Task: estimate the r2SCAN+rVV10 result for a cluster of 5 Pt atoms on Si(111) with each top Si atom bonded to one CH₃ (lowest form found, unreacted with the surface) (remark: this method missed its lab check; a larger cell may hold a lower, longer shape; rests on an intact structure that is metastable against reacting with the surface).
Answer: per-atom energy with the bulk metal as zero 2.70 eV, binding energy per atom relative to free atoms (positive = bound) 3.41 eV and energy required to break up into separate 3- and 2-atom clusters on the surface 2.34 eV